DFT results

- Sr<sub>2</sub>SeH<sub>2</sub> in I4/mmm, #139: LMBJ average electron effective mass 0.54 m0
- Ga2SeS4 in C2/m: DFT-LDA average electron effective mass 0.27 m0
- B2AlInPAs3 in Cm: M06-SX average electron effective mass 0.24 m0
- AlAsSnSe in P3m1, #156: optB88-vdW average electron effective mass 0.15 m0
- Zn<sub>3</sub>Be<sub>2</sub>S<sub>2</sub>Se<sub>3</sub> in R3m, #160: r²SCAN+rVV10 average electron effective mass 0.20 m0
- LiZrIrSn in F-43m: r²SCAN average electron effective mass 0.54 m0
- GaAl3Sb3As in Pmm2: r²SCAN (remark: doubtful) average electron effective mass 0.17 m0
- ordered Sn<sub>0.2</sub>Si<sub>0.7</sub>Ge<sub>0.1</sub> in Cm, #8: HSE average electron effective mass 0.26 m0
- KHI<sub>2</sub> in I4/mcm, #140: HLE17 average electron effective mass 1.05 m0
- HfTi3Ge2C6 in P3m1: HSE (remark: doubtful) average electron effective mass 0.87 m0
- InIrHfMg in F-43m, #216: GGA-PBEsol average electron effective mass 1.05 m0
- Na2CdSiSeTe3 in Cm: r²SCAN average electron effective mass 0.19 m0
- ordered Mg<sub>0.4</sub>Cd<sub>0.6</sub>S<sub>0.2</sub>Se<sub>0.8</sub> in Imm2, #44: GGA-PBEsol average electron effective mass 0.13 m0
- Li7O2Cl3 in I4/mmm: r²SCAN average electron effective mass 0.56 m0
- MgSrO<sub>2</sub> in P4/nmm, #129: GGA-PBEsol average electron effective mass 0.55 m0
- BaAg<sub>2</sub>GeCl<sub>6</sub> in R3, #146: WC average electron effective mass 1.12 m0
- Ga<sub>3</sub>In<sub>2</sub>P<sub>3</sub>Te<sub>2</sub>Se in Pmm2, #25: HISS (remark: doubtful) average electron effective mass 0.19 m0
- ordered Cd<sub>0.6</sub>Zn<sub>0.4</sub>Se<sub>0.4</sub>Te<sub>0.6</sub> in R3m, #160: r²SCAN average electron effective mass 0.10 m0
- LiCa2PO in P4/mmm: r²SCAN average electron effective mass 0.26 m0
- ordered Mg<sub>2</sub>Sn<sub>0.5</sub>Ge<sub>0.5</sub>O<sub>4</sub> in F-43m, #216: r²SCAN+D3(BJ)-ATM average electron effective mass 0.33 m0
- HgLiCsSe<sub>2</sub> in I-4m2, #119: mTASK average electron effective mass 0.30 m0
- BiMgLi in R-3m, #166: AM05 average electron effective mass 0.06 m0
- TlRb<sub>5</sub>C<sub>2</sub>O<sub>6</sub>F<sub>2</sub> in Pm, #6: GGA-PBEsol average electron effective mass 1.16 m0
- BeCsP in P4/nmm, #129: SCAN+rVV10 average electron effective mass 0.48 m0